DFT results

Within r2SCAN on HSE06 geometries, tungsten replacing hafnium (W(Hf)) in monoclinic HfO2 (space group P2_1/c) (charge -1, spin 3/2, about C1 symmetry, nucleus: O with 3 Hf at 2.12 to 2.26 Å and 1 W at 2.22 Å, 2.22 Å from the atom with the most spin) (remark: in a test radical the isotropic part was over 25% off the all-electron value) is found to have an isotropic ¹⁷O hyperfine constant A_iso of -5.71 MHz and an anisotropic ¹⁷O hyperfine coupling constant b (A∥ = a + 2b) of 1.39 MHz.
An oxygen vacancy (V(O)) in α-quartz SiO2 (space group P3_221) (charge -1, spin 1/2, about C1 symmetry, nucleus: O with 2 Si at 1.60 to 1.62 Å, 3.74 Å from the atom with the most spin) was studied in r2SCAN on HSE06 geometries (remark: a lower, rearranged state exists; in a test radical the isotropic part was over 25% off the all-electron value), where its isotropic ¹⁷O hyperfine constant A_iso equals -10.6 MHz and its anisotropic ¹⁷O hyperfine coupling constant b (A∥ = a + 2b) equals -0.88 MHz.
Within DD-PBE0 on HSE06 geometries, lanthanum replacing aluminum (La(Al)) in alpha-Al2O3 (space group R-3c) (charge +2, spin 1, about C1 symmetry, nucleus: O with 4 Al at 1.86 to 1.99 Å, 2.57 Å from the atom with the most spin) is found to have an isotropic ¹⁷O hyperfine constant A_iso of -2.50 MHz, an anisotropic ¹⁷O hyperfine coupling constant b (A∥ = a + 2b) of -2.75 MHz, an electric quadrupole interaction constant eQV_zz/h of O-17 of 2.11 MHz and a net spin within the atom's Voronoi cell of 0.029 electrons.
Si on Hf's site in HfZrO4 (space group Pc) (polar orthorhombic phase, Hf and Zr in alternate (001) planes, charge -1, spin 1/2, about C1 symmetry, nucleus: O with 2 Zr at 2.08 to 2.13 Å and 1 Hf at 2.15 Å, 2.64 Å from the atom with the most spin) was studied in HSE06 hybrid DFT, where its isotropic ¹⁷O hyperfine constant A_iso equals -44.6 MHz, its anisotropic ¹⁷O hyperfine coupling constant b (A∥ = a + 2b) equals -4.24 MHz, its electric quadrupole interaction constant eQV_zz/h of O-17 equals -1.10 MHz, its η_EFG equals 0.66, its net spin within the atom's Voronoi cell equals 0.047 electrons and its local s-channel spin population (PAW-sphere projection) equals 0.005 electrons.
Manganese replacing zinc (Mn(Zn)) in wurtzite ZnO (space group P6_3mc) (charge +1, spin 2, about Cs symmetry, nucleus: O with 1 Mn at 1.90 Å and 3 Zn at 2.02 to 2.07 Å, 1.9 Å from the atom with the most spin) was studied in PBEsol on HSE06 geometries, where its isotropic ¹⁷O hyperfine constant A_iso equals -7.18 MHz, its anisotropic ¹⁷O hyperfine coupling constant b (A∥ = a + 2b) equals 2.26 MHz, its electric quadrupole interaction constant eQV_zz/h of O-17 equals -1.72 MHz and its net spin within the atom's Voronoi cell equals 0.077 electrons.